Crystal  System  Functional  Remark  0 K thermochemical threshold energy [eV]
gas-phase dissociative ionization e⁻ + HNEt2 → CH3CH2NHCH2⁺ + CH3 + 2 e⁻  parent molecule: diethylamine  B2GP-PLYP-D3(BJ)//ωB97X-D3(BJ)  this method's mean absolute error is over its lab check's limit  9.03
the gas-phase ion-pair formation e⁻ + InClI2 → InClI⁺ + I⁻ + e⁻  -  r2SCAN-D4//ωB97X-D3(BJ)  not checked against measurements  7.35
gas-phase dissociative ionization e⁻ + Al(iPr)Cl2 → Al(iPr)Cl⁺ + Cl + 2 e⁻  -  CCSD(T)//ωB97X-D3(BJ)  not checked against measurements  11.86
Pt⁻ + O2CH channel in DEA to Pt(O2CH) in the gas phase  -  PBE0-D3(BJ)//ωB97X-D3(BJ)  not checked against measurements  1.02